## IrCuAl$_{2}$ in Fm$\bar{3}$m, cubic, gallium dopant on an aluminum site, 1 out of 16
HSE06 results
density of states within about 0.4 eV of the Fermi level: 0.315 states/eV per atom

## Ru$_{5}$NiAl$_{6}$ in P4/mmm, tetragonal, iron dopant on a ruthenium site (site 3 of 3), 1 out of 20
MGGAC results
density of states within about 0.4 eV of the Fermi level: 0.558 states/eV per atom
spin polarisation near the Fermi level: -3.84 %
largest spin moment on one atom: 2.858 μB

## Mg3ScZr2 in C2/m, Hf substituting for Zr (next to 3 Mg, 3 Sc and 6 Zr), 1 in 12
PBEsol results
density of states within about 0.4 eV of the Fermi level: 0.911 states/eV per atom

## ZrTi$_{2}$TaN$_{4}$ in P2/m, monoclinic, bismuth dopant on a tantalum site, 1 out of 4
r²SCAN+D3(BJ) results
density of states within about 0.4 eV of the Fermi level: 0.389 states/eV per atom

## Cu3SbSe4 in I-42m, Mn substituting for Cu (site 2 of 2), 1 in 12
vdW-DF-cx results
density of states within about 0.4 eV of the Fermi level: 0.397 states/eV per atom
spin polarisation near the Fermi level: 0.09 %
net spin moment of the cell: 4.464 μB
largest spin moment on one atom: 4.213 μB

## Ti$_{5}$In$_{3}$ in Cmmm, orthorhombic
PBEsol results
density of states within about 0.4 eV of the Fermi level: 1.219 states/eV per atom

## RuNiSi in P3m1, trigonal, zinc dopant on a nickel site (next to 3 Ni, 6 Ru and 5 Si), 1 out of 12
PBEsol results
density of states within about 0.4 eV of the Fermi level: 0.597 states/eV per atom

## Cu$_{2}$HgGeSe$_{2}$Te$_{2}$ in C2, monoclinic, indium dopant on a mercury site, 1 out of 4
HSE12 results
density of states within about 0.4 eV of the Fermi level: 0.123 states/eV per atom

## MgAgF$_{4}$ in P2$_{1}$/c, monoclinic, neutral fluorine-site vacancy (3-fold site), simulation box of 24 atoms
rev-vdW-DF2 results
density of states within about 0.4 eV of the Fermi level: 0.351 states/eV per atom

## NbTi$_{5}$C$_{6}$ in P2/m, monoclinic, oxygen dopant on a carbon site (site 2 of 4), 1 out of 24
HSE06 results
density of states within about 0.4 eV of the Fermi level: 0.174 states/eV per atom

## Mg$_{6}$Pd$_{2}$Zn in P$\bar{3}$m1, trigonal, cadmium dopant on a magnesium site (next to 3 Mg, 3 Pd and 1 Zn), 1 out of 24
HSE06 results
density of states within about 0.4 eV of the Fermi level: 0.256 states/eV per atom

## YAl$_{6}$ in P4/nbm, tetragonal, neutral yttrium self-interstitial, simulation box of 28 atoms
r²SCAN results
density of states within about 0.4 eV of the Fermi level: 0.360 states/eV per atom

## CuCoGaO$_{4}$ in Imma, orthorhombic, nickel dopant on a cobalt site, 1 out of 4
LDA results
remark: not the ground state
density of states within about 0.4 eV of the Fermi level: 0.739 states/eV per atom
spin polarisation near the Fermi level: -17.35 %
net spin moment of the cell: 10.69 μB
largest spin moment on one atom: 2.572 μB

## TaSn$_{3}$S$_{7}$Se in P3m1, trigonal, antimony dopant on a tantalum site, 1 out of 4
TM results
density of states within about 0.4 eV of the Fermi level: 0.150 states/eV per atom

## YMn2PN in Cmcm, no. 63, Lu_Y center, 1 in 6
r²SCAN results
remark: doubtful: it relaxed to a cell whose proportions differ from the given one's by over 8%
density of states within about 0.4 eV of the Fermi level: 0.446 states/eV per atom
spin polarisation near the Fermi level: 9.76 %
net spin moment of the cell: 30.81 μB
largest spin moment on one atom: 2.440 μB

## Nb$_{3}$Si$_{2}$ in P4/mbm, tetragonal, zirconium dopant on a niobium site (6-fold site), 1 out of 18
r²SCAN results
density of states within about 0.4 eV of the Fermi level: 0.526 states/eV per atom

## W7MoN8 in P2, neutral W vacancy (site 3 of 4), 32-atom cell
optPBE-vdW results
density of states within about 0.4 eV of the Fermi level: 0.446 states/eV per atom

## Co$_{3}$PdNi$_{4}$ in Pm, monoclinic, rhodium dopant on a cobalt site (next to 6 Co, 5 Ni and 1 Pd), 1 out of 12
r²SCAN results
density of states within about 0.4 eV of the Fermi level: 0.962 states/eV per atom
spin polarisation near the Fermi level: -70.88 %
net spin moment of the cell: 34.99 μB
largest spin moment on one atom: 2.050 μB

## SnSi$_{5}$CGe$_{5}$ in Cm, monoclinic, neutral germanium-on-silicon antisite (site 5 of 5), simulation box of 36 atoms
LDA results
density of states within about 0.4 eV of the Fermi level: 0.090 states/eV per atom

## Y$_{6}$As$_{2}$Sb$_{3}$Bi in P$\bar{1}$, triclinic
PBEsol results
density of states within about 0.4 eV of the Fermi level: 0.168 states/eV per atom

## V5S8 in C2/m
r²SCAN results
remark: doubtful: the cells may be in different spin or electronic states, so their differences needn't come from the stated change
density of states within about 0.4 eV of the Fermi level: 0.428 states/eV per atom

## Y$_{2}$Pt$_{3}$PdGa$_{2}$ in P3m1, trigonal, neutral platinum-site vacancy (next to 3 Ga, 4 Pt and 4 Y), simulation box of 32 atoms
PBEsol results
density of states within about 0.4 eV of the Fermi level: 0.504 states/eV per atom

## CuSn$_{2}$ in Fm$\bar{3}$m, cubic, lead dopant on a tin site, 1 out of 16
optB88-vdW results
remark: doubtful
density of states within about 0.4 eV of the Fermi level: 0.467 states/eV per atom

## Nb8V in I4/mmm, W substituting for Nb (14-fold site), 4.17% W
PBEsol results
density of states within about 0.4 eV of the Fermi level: 1.373 states/eV per atom

## RuIrNi$_{2}$Al$_{4}$ in R$\bar{3}$m, rhombohedral
r²SCAN results
density of states within about 0.4 eV of the Fermi level: 0.458 states/eV per atom

## LaZnGa$_{3}$ in P$\bar{1}$, triclinic, neutral gallium-site vacancy (5-fold site), simulation box of 30 atoms
r²SCAN+SOC results
density of states within about 0.4 eV of the Fermi level: 0.336 states/eV per atom

## LaScGa6 in P4/mmm, Hg substituting for Ga (next to 8 Ga and 4 La), 1 in 24
r²SCAN-L results
density of states within about 0.4 eV of the Fermi level: 0.449 states/eV per atom

## RuIn$_{3}$ in Pnma, orthorhombic
vdW-DF2 results
density of states within about 0.4 eV of the Fermi level: 0.394 states/eV per atom

## Pt$_{2}$BiTe$_{3}$ in P$\bar{3}$m1, trigonal, antimony dopant on a bismuth site, 1 out of 6
HISS results
density of states within about 0.4 eV of the Fermi level: 0.278 states/eV per atom

## auricupride (AuCu$_{3}$), tungsten dopant on a copper site, 1 out of 24
HSE06 results
density of states within about 0.4 eV of the Fermi level: 0.305 states/eV per atom

## Ti$_{2}$MoPd in P4/mmm, tetragonal, rhenium dopant on a molybdenum site, 1 out of 8
PBEsol results
density of states within about 0.4 eV of the Fermi level: 0.731 states/eV per atom

## AuAg$_{2}$InSn in Fmm2, orthorhombic
r²SCAN results
density of states within about 0.4 eV of the Fermi level: 0.352 states/eV per atom